Computed values

When LaSiBO5 (P31) (at 600 K) is calculated with DFT (r2SCAN), the lattice thermal conductivity (k_L) is 2.4 W m-1 K-1, the isotopically pure lattice thermal conductivity is 2.4 W m-1 K-1, the lattice thermal conductivity at a crystallite size of 100 nm is 2.1 W m-1 K-1, the thermal diffusivity of the lattice is 0.78 mm²/s, the volumetric heat capacity at constant volume is 3.06 MJ/(m³ K) and the heat-capacity-weighted anharmonic phonon linewidth as a percentage of frequency is 3.3. We ran DFT (r2SCAN) on LiNbO3-type lithium metatantalate (temp. 300 K) and found that its κ_lat (a axis) is 5.9 W m-1 K-1, its κ_ph ∥ b is 5.9 W m-1 K-1 and its lattice thermal conductivity along the c axis is 8.2 W m-1 K-1. Measurements on LiTaO3 (R3c) find a thermal conductivity of 4.4 W/(m K) (trigonal) and a thermal conductivity of 4.2 W/(m K) (single crystal). We ran DFT (r2SCAN) on Sr2(CN2)F2 (P-3m1) (temp. 600 K) and found that its κ_lat (a axis) is 2.3 W m-1 K-1, its κ_ph ∥ b is 2.3 W m-1 K-1 and its lattice thermal conductivity along the c axis is 1.6 W m-1 K-1. When barium calcium tungsten oxide (C2/m) (temp. 300 K) is calculated with DFT (r2SCAN), the κ_lat (a axis) is 1.3 W m-1 K-1, the κ_ph ∥ b is 1.3 W m-1 K-1 and the lattice thermal conductivity along the c axis is 1.3 W m-1 K-1. We ran r2SCAN+rVV10 on BaSi2As2 (P4_2mc) (temp. 600 K) and found that its lattice thermal conductivity (k_L) is 1.3 W m-1 K-1, its isotopically pure lattice thermal conductivity is 1.4 W m-1 K-1, its lattice thermal conductivity at a crystallite size of 100 nm is 0.92 W m-1 K-1, its thermal diffusivity of the lattice is 0.83 mm²/s, its volumetric heat capacity at constant volume is 1.62 MJ/(m³ K) and its heat-capacity-weighted anharmonic phonon linewidth as a percentage of frequency is 2.6. We ran r2SCAN+rVV10 on BaLa2S4 (I-42d) (temp. 300 K) and found that its lattice thermal conductivity (k_L) is 1.9 W m-1 K-1, its isotopically pure lattice thermal conductivity is 1.9 W m-1 K-1, its lattice thermal conductivity at a crystallite size of 100 nm is 1.4 W m-1 K-1, its thermal diffusivity of the lattice is 1.2 mm²/s, its volumetric heat capacity at constant volume is 1.54 MJ/(m³ K) and its heat-capacity-weighted anharmonic phonon linewidth as a percentage of frequency is 2.3. When V2MoF8 (C2/m) (temp. 600 K) is calculated with r2SCAN+U, the lattice thermal conductivity (k_L) is 2.9 W m-1 K-1, the isotopically pure lattice thermal conductivity is 2.9 W m-1 K-1, the lattice thermal conductivity at a crystallite size of 100 nm is 2.5 W m-1 K-1, the thermal diffusivity of the lattice is 0.93 mm²/s, the volumetric heat capacity at constant volume is 3.09 MJ/(m³ K) and the heat-capacity-weighted anharmonic phonon linewidth as a percentage of frequency is 5.5. We ran r2SCAN+U on TiVO3 (R-3) (at 300 K) and found that its lattice thermal conductivity (k_L) is 16 W m-1 K-1, its isotopically pure lattice thermal conductivity is 16 W m-1 K-1, its lattice thermal conductivity at a crystallite size of 100 nm is 9.1 W m-1 K-1, its thermal diffusivity of the lattice is 5.3 mm²/s, its volumetric heat capacity at constant volume is 2.98 MJ/(m³ K) and its heat-capacity-weighted anharmonic phonon linewidth as a percentage of frequency is 1.3. We ran DFT (r2SCAN) on BeSiP2 (I-42d) (temp. 300 K) and found that its κ_lat (a axis) is 120 W m-1 K-1, its κ_ph ∥ b is 120 W m-1 K-1 and its lattice thermal conductivity along the c axis is 130 W m-1 K-1. We ran DFT (r2SCAN) on A15 V3Au (temp. 300 K) (remark: metallic, and in good metals electrons carry most of the heat; the lattice part leaves out scattering by electrons, so may be too high) and found that its lattice thermal conductivity (k_L) is 26 W m-1 K-1, its isotopically pure lattice thermal conductivity is 26 W m-1 K-1, its lattice thermal conductivity at a crystallite size of 100 nm is 15 W m-1 K-1, its thermal diffusivity of the lattice is 9.8 mm²/s, its volumetric heat capacity at constant volume is 2.65 MJ/(m³ K) and its heat-capacity-weighted anharmonic phonon linewidth as a percentage of frequency is 0.26. When ErSCl (Pmmn) (at 300 K) is calculated with r2SCAN+rVV10, the lattice thermal conductivity (k_L) is 5.6 W m-1 K-1, the isotopically pure lattice thermal conductivity is 5.7 W m-1 K-1, the lattice thermal conductivity at a crystallite size of 100 nm is 3.6 W m-1 K-1, the thermal diffusivity of the lattice is 3.7 mm²/s, the volumetric heat capacity at constant volume is 1.50 MJ/(m³ K) and the heat-capacity-weighted anharmonic phonon linewidth as a percentage of frequency is 1.5. When KHoP4O12 (C2/c) (at 600 K) is calculated with DFT (r2SCAN), the κ_lat (a axis) is 1.1 W m-1 K-1, the κ_ph ∥ b is 0.99 W m-1 K-1 and the lattice thermal conductivity along the c axis is 1.0 W m-1 K-1. When sodium metagermanate (Cmc2_1) (temp. 600 K) is calculated with DFT (r2SCAN), the κ_lat (a axis) is 2.3 W m-1 K-1, the κ_ph ∥ b is 2.4 W m-1 K-1 and the lattice thermal conductivity along the c axis is 3.0 W m-1 K-1. When Zn2SiO4-V (Imma) (at 300 K) is calculated with DFT (r2SCAN), the κ_lat (a axis) is 6.0 W m-1 K-1, the κ_ph ∥ b is 4.7 W m-1 K-1 and the lattice thermal conductivity along the c axis is 4.0 W m-1 K-1. We ran DFT (r2SCAN) on LiGeTaO5 (P2_1/c) (temp. 300 K) and found that its lattice thermal conductivity (k_L) is 6.3 W m-1 K-1, its isotopically pure lattice thermal conductivity is 6.3 W m-1 K-1, its lattice thermal conductivity at a crystallite size of 100 nm is 4.4 W m-1 K-1, its thermal diffusivity of the lattice is 2.6 mm²/s, its volumetric heat capacity at constant volume is 2.42 MJ/(m³ K) and its heat-capacity-weighted anharmonic phonon linewidth as a percentage of frequency is 3.4. When CuZnPtO4 (Imma) (at 300 K) is calculated with DFT (r2SCAN), the lattice thermal conductivity (k_L) is 30 W m-1 K-1, the isotopically pure lattice thermal conductivity is 30 W m-1 K-1, the lattice thermal conductivity at a crystallite size of 100 nm is 12 W m-1 K-1, the thermal diffusivity of the lattice is 10 mm²/s, the volumetric heat capacity at constant volume is 2.84 MJ/(m³ K) and the heat-capacity-weighted anharmonic phonon linewidth as a percentage of frequency is 0.87. When Ca2P2Se6 (R-3) (temp. 600 K) is calculated with r2SCAN+rVV10, the lattice thermal conductivity (k_L) is 1.2 W m-1 K-1, the isotopically pure lattice thermal conductivity is 1.2 W m-1 K-1, the lattice thermal conductivity at a crystallite size of 100 nm is 0.97 W m-1 K-1, the thermal diffusivity of the lattice is 0.77 mm²/s, the volumetric heat capacity at constant volume is 1.51 MJ/(m³ K) and the heat-capacity-weighted anharmonic phonon linewidth as a percentage of frequency is 3.6. We ran DFT (r2SCAN) on MnInCrS4 (Imma) (temp. 600 K) and found that its κ_lat (a axis) is 4.6 W m-1 K-1, its κ_ph ∥ b is 3.8 W m-1 K-1 and its lattice thermal conductivity along the c axis is 3.9 W m-1 K-1. We ran DFT (r2SCAN) on Ba2CuO2Se (P4/mmm) (temp. 600 K) and found that its κ_lat (a axis) is 2.3 W m-1 K-1, its κ_ph ∥ b is 2.3 W m-1 K-1 and its lattice thermal conductivity along the c axis is 1.2 W m-1 K-1. We ran r2SCAN+rVV10 on NbOI3 (C2) (at 300 K) and found that its κ_lat (a axis) is 0.44 W m-1 K-1, its κ_ph ∥ b is 7.5 W m-1 K-1 and its lattice thermal conductivity along the c axis is 0.46 W m-1 K-1. We ran r2SCAN+U on Cs4CdNi3F12 (R-3m) (temp. 300 K) and found that its lattice thermal conductivity (k_L) is 1.7 W m-1 K-1, its isotopically pure lattice thermal conductivity is 1.7 W m-1 K-1, its lattice thermal conductivity at a crystallite size of 100 nm is 1.4 W m-1 K-1, its thermal diffusivity of the lattice is 0.74 mm²/s, its volumetric heat capacity at constant volume is 2.24 MJ/(m³ K) and its heat-capacity-weighted anharmonic phonon linewidth as a percentage of frequency is 3.4. When Gd2Ti4O11 (C2/c) (temp. 300 K) is calculated with DFT (r2SCAN), the κ_lat (a axis) is 2.4 W m-1 K-1, the κ_ph ∥ b is 3.6 W m-1 K-1 and the lattice thermal conductivity along the c axis is 3.0 W m-1 K-1. When MnZr2TaO8 (C2/m) (temp. 600 K) is calculated with r2SCAN+U, the κ_lat (a axis) is 3.4 W m-1 K-1, the κ_ph ∥ b is 3.8 W m-1 K-1 and the lattice thermal conductivity along the c axis is 4.0 W m-1 K-1. When LaCrTeO6 (P-31c) (at 600 K) is calculated with r2SCAN+U, the κ_lat (a axis) is 4.4 W m-1 K-1, the κ_ph ∥ b is 4.4 W m-1 K-1 and the lattice thermal conductivity along the c axis is 3.1 W m-1 K-1.